{"compound": "AuGeSi", "space_group": "Amm2", "method": "r²SCAN", "shear modulus μ [GPa]": 30.1, "Young's modulus (Y) [GPa]": 79.4, "Poisson's ratio ν": 0.32, "ρ [g/cc]": 7.68, "bulk modulus [GPa]": 56.2, "elastic anisotropy index Aᵁ": 5.9}
{"compound": "NaIO2F2", "space_group": "Cmcm", "method": "r²SCAN", "shear modulus μ [GPa]": 13.8, "Young's modulus (Y) [GPa]": 36.2, "Poisson's ratio ν": 0.31, "ρ [g/cc]": 3.92, "bulk modulus [GPa]": 31.0, "elastic anisotropy index Aᵁ": 3.9}
{"compound": "SrNiSi2", "space_group": "R-3m", "method": "r²SCAN", "shear modulus μ [GPa]": 52.9, "Young's modulus (Y) [GPa]": 132, "Poisson's ratio ν": 0.25, "ρ [g/cc]": 4.44, "bulk modulus [GPa]": 84.6, "elastic anisotropy index Aᵁ": 1.3}
{"compound": "Co5NiGa6", "space_group": "Cmmm", "method": "r²SCAN", "shear modulus μ [GPa]": 84.5, "Young's modulus (Y) [GPa]": 219, "Poisson's ratio ν": 0.30, "ρ [g/cc]": 9.08, "bulk modulus [GPa]": 179, "elastic anisotropy index Aᵁ": 0.82}
{"compound": "Zr2CrB6", "space_group": "P6/mmm", "method": "r²SCAN", "shear modulus μ [GPa]": 216, "Young's modulus (Y) [GPa]": 493, "Poisson's ratio ν": 0.14, "ρ [g/cc]": 5.75, "bulk modulus [GPa]": 229, "elastic anisotropy index Aᵁ": 0.14}
{"compound": "Y2FeCoGe2C", "space_group": "Cm", "method": "r²SCAN", "shear modulus μ [GPa]": 67.0, "Young's modulus (Y) [GPa]": 167, "Poisson's ratio ν": 0.24, "ρ [g/cc]": 6.56, "bulk modulus [GPa]": 108, "elastic anisotropy index Aᵁ": 0.72}
{"compound": "Y3SbAs2", "space_group": "Immm", "method": "r2SCAN+rVV10", "shear modulus μ [GPa]": 51.0, "Young's modulus (Y) [GPa]": 125, "Poisson's ratio ν": 0.23, "ρ [g/cc]": 5.70, "bulk modulus [GPa]": 76.2, "elastic anisotropy index Aᵁ": 0.69}
{"compound": "Ti6PtIn", "space_group": "Pm-3", "method": "r²SCAN", "shear modulus μ [GPa]": 63.5, "Young's modulus (Y) [GPa]": 164, "Poisson's ratio ν": 0.29, "ρ [g/cc]": 7.35, "bulk modulus [GPa]": 129, "elastic anisotropy index Aᵁ": 0.07}
{"compound": "ordered Ba0.5Sr0.5Te", "space_group": "P4/mmm", "method": "r2SCAN+rVV10", "shear modulus μ [GPa]": 20.5, "Young's modulus (Y) [GPa]": 51.3, "Poisson's ratio ν": 0.25, "ρ [g/cc]": 4.95, "bulk modulus [GPa]": 34.3, "elastic anisotropy index Aᵁ": 1.3}
{"compound": "BaTeO3", "space_group": "P21/m", "method": "r²SCAN", "shear modulus μ [GPa]": 23.2, "Young's modulus (Y) [GPa]": 60.0, "Poisson's ratio ν": 0.29, "ρ [g/cc]": 5.54, "bulk modulus [GPa]": 47.2, "elastic anisotropy index Aᵁ": 1.1}
{"compound": "SrRh3Ga2", "space_group": "P6/mmm", "method": "r²SCAN", "shear modulus μ [GPa]": 65.8, "Young's modulus (Y) [GPa]": 170, "Poisson's ratio ν": 0.29, "ρ [g/cc]": 8.40, "bulk modulus [GPa]": 132, "elastic anisotropy index Aᵁ": 0.18}
{"compound": "Y2CuZn", "space_group": "Fm-3m", "method": "r²SCAN", "shear modulus μ [GPa]": 34.0, "Young's modulus (Y) [GPa]": 87.7, "Poisson's ratio ν": 0.29, "ρ [g/cc]": 5.86, "bulk modulus [GPa]": 69.1, "elastic anisotropy index Aᵁ": 0.14}
{"compound": "FeCoGa", "space_group": "I4mm", "method": "r²SCAN", "shear modulus μ [GPa]": 71.1, "Young's modulus (Y) [GPa]": 186, "Poisson's ratio ν": 0.30, "ρ [g/cc]": 8.41, "bulk modulus [GPa]": 158, "elastic anisotropy index Aᵁ": 1.7}
{"compound": "Nb5Al3B", "space_group": "P63/mcm", "method": "r²SCAN", "shear modulus μ [GPa]": 117, "Young's modulus (Y) [GPa]": 286, "Poisson's ratio ν": 0.22, "ρ [g/cc]": 6.46, "bulk modulus [GPa]": 171, "elastic anisotropy index Aᵁ": 0.03}
{"compound": "K3Mg20In14", "space_group": "Pm-3m", "method": "r²SCAN", "shear modulus μ [GPa]": 26.7, "Young's modulus (Y) [GPa]": 65.8, "Poisson's ratio ν": 0.23, "ρ [g/cc]": 3.98, "bulk modulus [GPa]": 41.0, "elastic anisotropy index Aᵁ": 0.00}
{"compound": "Cs8Fe2O7", "space_group": "P21/c", "method": "r2SCAN+U", "shear modulus μ [GPa]": 12.4, "Young's modulus (Y) [GPa]": 32.8, "Poisson's ratio ν": 0.33, "ρ [g/cc]": 5.09, "bulk modulus [GPa]": 31.1, "elastic anisotropy index Aᵁ": 0.73}